Q: What does harmonic transition-state theory on RPBE//rev-vdW-DF2 give for the reaction AlI3* → AlI2* + I* on Al/Ni-terminated NiAl(110) precovered with 1.2 iPr-dad per nm² (1.64 nm² cell, iPr-dad: 1,4-diisopropyl-1,4-diazabutadiene) (remark: an adsorbed state may be short-lived; an earlier saddle may be higher; may be too fast, as any rise to the separated fragments isn't counted)?
A: The log10 of the forward rate constant in s⁻¹ at 200 °C is 10.4, the log10 of the forward rate constant in s⁻¹ at 300 °C is 10.7 and the log10 of the forward rate constant in s⁻¹ at 400 °C is 10.9.

Q: What does harmonic transition-state theory on optB88-vdW//rev-vdW-DF2 give for the reaction MoO2Cl2* → MoOCl2* + O* on Mo(110) precovered with 3.6 C2H5 per nm² (1.12 nm² cell) (remark: the same calculation in rev-vdW-DF2 missed its lab check on clean surfaces' barriers; the layer rearranges into a higher form than its reference, and a lower one may exist; it may split as it lands; may be too fast, as any rise to the separated fragments isn't counted)?
A: The log10 of the forward rate constant in s⁻¹ at 200 °C is 11.6, the log10 of the forward rate constant in s⁻¹ at 300 °C is 11.7 and the log10 of the forward rate constant in s⁻¹ at 400 °C is 11.9.

Q: What does harmonic transition-state theory on RPBE//rev-vdW-DF2 give for the bond scission of adsorbed Al(C2H5)2F that gives Al(C2H5)F* and C2H5* on the Al-terminated (10-11) surface of Ni2Al3?
A: The log10 of the forward rate constant in s⁻¹ at 200 °C is 7.6, the log10 of the forward rate constant in s⁻¹ at 300 °C is 8.4, the log10 of the forward rate constant in s⁻¹ at 400 °C is 8.9, the lg(k_rev/s⁻¹) at 300 °C, site-normalised, unit coverages is 5.5 and the log10 of the fraction of gas-phase collisions with the surface that lead to reaction at 300 °C is -0.8.

Q: What does harmonic transition-state theory on rev-vdW-DF2 give for Ni(CH2CHCH2)2* → Ni(CH2CHCH2)(CH2CCH2)* + H* on Si-terminated NiSi2(111) with 15.6 Si/nm² preadsorbed (periodic surface cell of 1.15 square nanometres) (remark: this method missed its lab check on clean surfaces' barriers; the barrier may be too low, as DFT didn't follow the whole path; may be too fast, as any rise to the separated fragments isn't counted)?
A: The log10 of the forward rate constant in s⁻¹ at 200 °C is -4.4, the log10 of the forward rate constant in s⁻¹ at 300 °C is -1.1, the log10 of the forward rate constant in s⁻¹ at 400 °C is 1.2 and the log10 of the fraction of gas-phase collisions with the surface that lead to reaction at 300 °C is -2.5.

Q: What does harmonic transition-state theory on r2SCAN+rVV10//rev-vdW-DF2 give for the reaction CH3CH* → CH3* + CH* on Al/Cu-terminated θ-CuAl2(101) (remark: the same calculation in rev-vdW-DF2 missed its lab check on barriers; the surface itself rearranges)?
A: The log10 of the forward rate constant in s⁻¹ at 200 °C is -5.3, the log10 of the forward rate constant in s⁻¹ at 300 °C is -2.1, the log10 of the forward rate constant in s⁻¹ at 400 °C is 0.1 and the lg(k_rev/s⁻¹) at 300 °C, site-normalised, unit coverages is -2.8.

Task: estimate the harmonic transition-state theory on r2SCAN+rVV10//rev-vdW-DF2 result for SiH3CH3(ads) → CH3(ads) + SiH3(ads) on Si-terminated MoSi2(112) (tetragonal phase) precovered with 4.0×10¹⁴ N(CH3)2 per cm² (periodic surface cell of 1.24 square nanometres) (remark: the same calculation in rev-vdW-DF2 missed its lab check on clean surfaces' barriers; the barrier may be too low, as DFT didn't follow the whole path).
Answer: log10 of the forward rate constant in s⁻¹ at 200 °C -7.1, log10 of the forward rate constant in s⁻¹ at 300 °C -3.6, log10 of the forward rate constant in s⁻¹ at 400 °C -1.1 and log10 γ (reaction probability per gas-phase collision with the surface, no blocking by the layer, 300 °C) -16.2

Task: estimate the harmonic transition-state theory on RPBE//rev-vdW-DF2 result for splitting of Hf(HF)NF* into HfNF* + HF* on the mixed hafnium/nitrogen-terminated HfN(100) surface (remark: freeing the products takes more than this barrier; a reactant or product has no intact minimum).
Answer: log10 of the forward rate constant in s⁻¹ at 200 °C 9.9, log10 of the forward rate constant in s⁻¹ at 300 °C 10.5 and log10 of the forward rate constant in s⁻¹ at 400 °C 10.9

Task: estimate the harmonic transition-state theory on optB88-vdW//rev-vdW-DF2 result for the reaction Sc(Me-amd)Cp2* → ScCp2* + Me-amd* on Sc/Si-terminated ScSi(010) (axes c < a < b) (Me-amd: N,N'-dimethylacetamidinate) (remark: the same calculation in rev-vdW-DF2 missed its lab check on barriers; an adsorbate's ring lies on the surface, and has nearly left its metal).
Answer: log10 of the forward rate constant in s⁻¹ at 200 °C 4.7, log10 of the forward rate constant in s⁻¹ at 300 °C 6.3 and log10 of the forward rate constant in s⁻¹ at 400 °C 7.5

Q: What does harmonic transition-state theory on rev-vdW-DF2 give for the reaction CH3CH2CH3* → CH3CHCH3* + H* on Si/Ti-terminated Ti5Si3(0001) (remark: this method missed its lab check on barriers; the program warned about an electronic state)?
A: The log10 of the forward rate constant in s⁻¹ at 200 °C is 10.3, the log10 of the forward rate constant in s⁻¹ at 300 °C is 10.6, the log10 of the forward rate constant in s⁻¹ at 400 °C is 10.9, the lg(k_rev/s⁻¹) at 300 °C, site-normalised, unit coverages is -4.7 and the log10 of the fraction of gas-phase collisions with the surface that lead to reaction at 300 °C is -1.7.

Q: What does harmonic transition-state theory on optB88-vdW//rev-vdW-DF2 give for the reaction RhO(CH2CHCH2)* → RhO* + CH2CHCH2* on Rh(100) (remark: the same calculation in rev-vdW-DF2 missed its lab check on barriers)?
A: The log10 of the forward rate constant in s⁻¹ at 200 °C is 10.2, the log10 of the forward rate constant in s⁻¹ at 300 °C is 10.8, the log10 of the forward rate constant in s⁻¹ at 400 °C is 11.2 and the lg(k_rev/s⁻¹) at 300 °C, site-normalised, unit coverages is 10.1.

Task: estimate the harmonic transition-state theory on rev-vdW-DF2 result for the elementary step CH3CH(CH3)OH(ad) → CH3CH(CH3)O(ad) + H(ad) on acac-modified Ru(0001) (ligand density 2.5 nm⁻²) (1.59 nm² cell, acac: acetylacetonate) (remark: this method missed its lab check on clean surfaces' barriers; the barrier may be too high, as the path starts above the reactants' lowest state; may be too fast, as any rise to the separated fragments isn't counted).
Answer: log10 of the forward rate constant in s⁻¹ at 200 °C 5.9, log10 of the forward rate constant in s⁻¹ at 300 °C 7.2 and log10 of the forward rate constant in s⁻¹ at 400 °C 8.2

Task: estimate the harmonic transition-state theory on RPBE//rev-vdW-DF2 result for the surface reaction Al(CH3)ClI* → Al(CH3)Cl* + I* on aluminum-terminated D023-ZrAl3(110) (remark: no saddle, as the path falls straight to the products).
Answer: log10 of the forward rate constant in s⁻¹ at 200 °C 13.0, log10 of the forward rate constant in s⁻¹ at 300 °C 12.9, log10 of the forward rate constant in s⁻¹ at 400 °C 12.8, lg(k_rev/s⁻¹) at 300 °C, site-normalised, unit coverages 10.1 and log10 of the fraction of gas-phase collisions with the surface that lead to reaction at 300 °C 0.0

Q: What does harmonic transition-state theory on optB88-vdW//rev-vdW-DF2 give for the reaction Ni(iPr-amd)2* → Ni(iPr-amd)* + iPr-amd* on Ni/Si-terminated NiSi(111) precovered with 3.9 CH3 per nm² (1.54 nm² cell, iPr-amd: N,N'-diisopropylacetamidinate) (remark: the same calculation in rev-vdW-DF2 missed its lab check on clean surfaces' barriers; an adsorbed state may be short-lived; the surface itself rearranges; the layer rearranges into a higher form than its reference, and a lower one may exist; a lower path may have been missed; may be too fast, as any rise to the separated fragments isn't counted)?
A: The log10 of the forward rate constant in s⁻¹ at 200 °C is 3.8, the log10 of the forward rate constant in s⁻¹ at 300 °C is 4.5 and the log10 of the forward rate constant in s⁻¹ at 400 °C is 5.0.

Task: estimate the harmonic transition-state theory on r2SCAN+rVV10//rev-vdW-DF2 result for the reaction Co(acac)2* → Co(acac)* + acac* on Si-terminated CoSi2(111) precovered with 4.7 I per nm² (1.49 nm² cell, acac: acetylacetonate) (remark: the same calculation in rev-vdW-DF2 missed its lab check on clean surfaces' barriers; getting through the layer probably has a higher barrier; may be too fast, as any rise to the separated fragments isn't counted; may be bound too weakly, as this method favours another spin).
Answer: log10 of the forward rate constant in s⁻¹ at 200 °C 13.0, log10 of the forward rate constant in s⁻¹ at 300 °C 13.1, log10 of the forward rate constant in s⁻¹ at 400 °C 13.1 and log10 γ (reaction probability per gas-phase collision with the surface, no blocking by the layer, 300 °C) 0.0

Task: estimate the harmonic transition-state theory on rev-vdW-DF2 result for decomposition of adsorbed (CH3)2NNH2 to adsorbed N(CH3)2 and adsorbed NH2 on the Pt(111) surface (remark: this method missed its lab check on barriers; no saddle was found on the path).
Answer: log10 of the forward rate constant in s⁻¹ at 200 °C 8.9, log10 of the forward rate constant in s⁻¹ at 300 °C 9.9, log10 of the forward rate constant in s⁻¹ at 400 °C 10.7, lg(k_rev/s⁻¹) at 300 °C, site-normalised, unit coverages 7.4 and log10 of the fraction of gas-phase collisions with the surface that lead to reaction at 300 °C 0.0

Q: What does harmonic transition-state theory on r2SCAN+rVV10//rev-vdW-DF2 give for the reaction cyclo[CCHCHCHCHCH]* → cyclo[CCCHCHCHCH]* + H* on Ru/Si-terminated CsCl-type RuSi(110) precovered with 12.3 Si per nm² (periodic surface cell of 0.97 square nanometres) (remark: the same calculation in rev-vdW-DF2 missed its lab check on clean surfaces' barriers; the surface itself rearranges; the barrier may be too high, as the path starts above the reactants' lowest state)?
A: The log10 of the forward rate constant in s⁻¹ at 200 °C is 3.6, the log10 of the forward rate constant in s⁻¹ at 300 °C is 5.2 and the log10 of the forward rate constant in s⁻¹ at 400 °C is 6.3.

Task: estimate the harmonic transition-state theory on RPBE//rev-vdW-DF2 result for the reaction AlH(hfac)* → Al(hfac)* + H* on Al/Cu-terminated η2-CuAl(001) (axes b < c < a) (hfac: hexafluoroacetylacetonate).
Answer: log10 of the forward rate constant in s⁻¹ at 200 °C 1.6, log10 of the forward rate constant in s⁻¹ at 300 °C 3.7, log10 of the forward rate constant in s⁻¹ at 400 °C 5.1 and lg(k_rev/s⁻¹) at 300 °C, site-normalised, unit coverages 7.7

Q: What does harmonic transition-state theory on optB88-vdW//rev-vdW-DF2 give for the reaction Ru(CH3NC(CH3)NCH2)* → Ru* + CH3NC(CH3)NCH2* on Al/Ru-terminated RuAl(110) (remark: the same calculation in rev-vdW-DF2 missed its lab check on barriers; the saddle has no imaginary mode on a rigid slab)?
A: The log10 of the forward rate constant in s⁻¹ at 200 °C is 3.5, the log10 of the forward rate constant in s⁻¹ at 300 °C is 5.0, the log10 of the forward rate constant in s⁻¹ at 400 °C is 6.0 and the lg(k_rev/s⁻¹) at 300 °C, site-normalised, unit coverages is 5.5.

Q: What does harmonic transition-state theory on optB88-vdW//rev-vdW-DF2 give for HCl* → Cl* + H* on Si-terminated TaSi2(10-12) with 5.9 Si/nm² preadsorbed (periodic surface cell of 1.53 square nanometres) (remark: the same calculation in rev-vdW-DF2 missed its lab check on clean surfaces' barriers; the search may have missed a lower arrangement of the layer)?
A: The log10 of the forward rate constant in s⁻¹ at 200 °C is 10.7, the log10 of the forward rate constant in s⁻¹ at 300 °C is 10.8, the log10 of the forward rate constant in s⁻¹ at 400 °C is 10.9, the lg(k_rev/s⁻¹) at 300 °C, site-normalised, unit coverages is 2.0 and the log10 of the fraction of gas-phase collisions with the surface that lead to reaction at 300 °C is -0.6.

Task: estimate the harmonic transition-state theory on RPBE//rev-vdW-DF2 result for the reaction IrCp(CO)2* + O* → Ir(cyclo[CCHCHCHCH])(CO)2* + OH* on Ir(111) precovered with 7.4 O per nm² (periodic surface cell of 1.61 square nanometres) (remark: may be too fast, as any rise to the separated fragments isn't counted).
Answer: log₁₀(k1/s⁻¹), forward step, per site with θ = 1 for each adsorbed reactant, T = 200 °C -7.0, log₁₀(k1/s⁻¹), forward step, per site with θ = 1 for each adsorbed reactant, T = 300 °C -3.5 and log₁₀(k1/s⁻¹), forward step, per site with θ = 1 for each adsorbed reactant, T = 400 °C -1.1

Q: What does harmonic transition-state theory on optB88-vdW//rev-vdW-DF2 give for the reaction Si2H6* → 2 SiH3* on Si-terminated PtSi(011) (axes b < a < c) precovered with 5.1 F per nm² (periodic surface cell of 1.58 square nanometres) (remark: the same calculation in rev-vdW-DF2 missed its lab check on clean surfaces' barriers; it may split as it lands; only an estimate, as no saddle converged)?
A: The log10 of the forward rate constant in s⁻¹ at 200 °C is -8.8, the log10 of the forward rate constant in s⁻¹ at 300 °C is -5.1 and the log10 of the forward rate constant in s⁻¹ at 400 °C is -2.4.

Task: estimate the harmonic transition-state theory on rev-vdW-DF2 result for the reaction SiH2Cl2* → SiHCl2* + H* on Si-terminated Mo3Si(110) precovered with 8.9 Cl per nm² (1.35 nm² cell) (remark: this method missed its lab check on clean surfaces' barriers; it may split as it lands; the barrier may be too low, as DFT didn't follow the whole path).
Answer: log10 of the forward rate constant in s⁻¹ at 200 °C -9.3, log10 of the forward rate constant in s⁻¹ at 300 °C -5.8 and log10 of the forward rate constant in s⁻¹ at 400 °C -3.4

Q: What does harmonic transition-state theory on optB88-vdW//rev-vdW-DF2 give for the cyclo[CH(SiI2)CHCHCHCH](ad) → C5H5(ad) + SiI2(ad) reaction on the Si termination of HfSi(210) (unit cell with b < c < a) (remark: the same calculation in rev-vdW-DF2 missed its lab check on barriers)?
A: The log10 of the forward rate constant in s⁻¹ at 200 °C is 8.7, the log10 of the forward rate constant in s⁻¹ at 300 °C is 9.5, the log10 of the forward rate constant in s⁻¹ at 400 °C is 10.0 and the lg(k_rev/s⁻¹) at 300 °C, site-normalised, unit coverages is 6.5.

Q: What does harmonic transition-state theory on rev-vdW-DF2 give for the reaction Ni(Me-amd)2* → Ni(CH3NC(CH3)NCH2)(Me-amd)* + H* on Ni(111) (Me-amd: N,N'-dimethylacetamidinate) (remark: this method missed its lab check on barriers)?
A: The log10 of the forward rate constant in s⁻¹ at 200 °C is 8.1, the log10 of the forward rate constant in s⁻¹ at 300 °C is 9.0, the log10 of the forward rate constant in s⁻¹ at 400 °C is 9.6, the lg(k_rev/s⁻¹) at 300 °C, site-normalised, unit coverages is 6.1 and the log10 of the fraction of gas-phase collisions with the surface that lead to reaction at 300 °C is 0.0.

Task: estimate the harmonic transition-state theory on RPBE//rev-vdW-DF2 result for the reaction Al(CH3)* → Al* + CH3* on Al-terminated Al3Ta(110) precovered with 17.2 Al per nm² (periodic surface cell of 1.4 square nanometres) (remark: the saddle has no imaginary mode on a rigid slab).
Answer: log10 of the forward rate constant in s⁻¹ at 200 °C 0.9, log10 of the forward rate constant in s⁻¹ at 300 °C 2.7 and log10 of the forward rate constant in s⁻¹ at 400 °C 4.0

Q: What does harmonic transition-state theory on r2SCAN+rVV10//rev-vdW-DF2 give for the elementary step SiH3N(CH3)2* → N(CH3)2* + SiH3* on the Si-terminated tetragonal WSi2(112) slab bearing 6.4 Br per nm² (periodic surface cell of 1.24 square nanometres) (remark: the same calculation in rev-vdW-DF2 missed its lab check on clean surfaces' barriers; the surface itself rearranges; the layer has a lower arrangement that the search missed; may be too fast, as any rise to the separated fragments isn't counted)?
A: The log10 of the forward rate constant in s⁻¹ at 200 °C is -9.1, the log10 of the forward rate constant in s⁻¹ at 300 °C is -5.8 and the log10 of the forward rate constant in s⁻¹ at 400 °C is -3.5.